DFT results

gaseous WClBr3 (name: tribromochlorotungsten) was studied in B2GP-PLYP-D3(BJ)//ωB97X-D3(BJ) (remark: the singlet is spin-contaminated, so the true gap is probably about twice this), where its ΔE_elec(singlet − triplet) equals 0.32 eV.

Within r2SCAN-D4//ωB97X-D3(BJ), gaseous RhBr(CO) (name: bromo(carbonyl)rhodium) (remark: the singlet is spin-contaminated, so the true gap may differ much) is found to have a ΔE_elec(singlet − triplet) of 0.24 eV.

Within r2SCAN-D4//ωB97X-D3(BJ), gaseous WF2(NH2)⁻ (triplet, anion of: amidodifluorotungsten) (remark: the singlet is spin-contaminated, so the true gap may differ much) is found to have a ΔE_elec(singlet − triplet) of 0.20 eV.

gaseous W(NO)⁻ (triplet, anion of: nitrosyltungsten) was studied in PBE0-D3(BJ)//ωB97X-D3(BJ) (remark: the singlet is spin-contaminated, so the true gap is probably about twice this; a ground state's spin is unsure), where its ΔE_elec(singlet − triplet) equals 0.42 eV.

gaseous WF2(OH)⁻ (triplet, anion of: difluoro(hydroxo)tungsten) was studied in PBE0-D3(BJ)//ωB97X-D3(BJ) (remark: the singlet is spin-contaminated, so the true gap is probably about twice this), where its ΔE_elec(singlet − triplet) equals 0.37 eV.

Within r2SCAN-D4//ωB97X-D3(BJ), gaseous Zr(MeCp)⁺ (triplet, cation of: (methylcyclopentadienyl)zirconium) (remark: the singlet is spin-contaminated, so the true gap is probably about twice this) is found to have a ΔE_elec(singlet − triplet) of 0.16 eV.

gaseous TiH⁺ (triplet, cation of: titanium monohydride) was studied in ωB97M-V//ωB97X-D3(BJ) (remark: the singlet is spin-contaminated, so the true gap is probably about twice this), where its ΔE_elec(singlet − triplet) equals 0.48 eV.

Within PBE0-D3(BJ)//ωB97X-D3(BJ), gaseous TiCl(NH2) (name: amidochlorotitanium) (remark: the singlet is spin-contaminated, so the true gap is probably about twice this) is found to have a ΔE_elec(singlet − triplet) of 0.40 eV.

Within r2SCAN-D4//ωB97X-D3(BJ), gaseous MoMe(CO)2⁻ (triplet, anion of: dicarbonyl(methyl)molybdenum) (remark: a ground state's spin is unsure) is found to have a ΔE_elec(singlet − triplet) of -0.04 eV.

gaseous Mo(NtBu)2 (name: bis(tert-butylimido)molybdenum) was studied in r2SCAN-D4//ωB97X-D3(BJ) (remark: the singlet is spin-contaminated, so the true gap may differ much; a ground state's spin is unsure), where its ΔE_elec(singlet − triplet) equals 0.06 eV.

gaseous Zr(MeCp)2 (name: bis(methylcyclopentadienyl)zirconium) was studied in B2GP-PLYP-D3(BJ)//ωB97X-D3(BJ) (remark: the singlet is spin-contaminated, so the true gap is probably about twice this), where its ΔE_elec(singlet − triplet) equals 0.10 eV.

gaseous IrFCl2 (name: dichlorofluoroiridium) was studied in ωB97M-V//ωB97X-D3(BJ) (remark: the singlet is spin-contaminated, so the true gap is probably about twice this), where its ΔE_elec(singlet − triplet) equals 0.31 eV.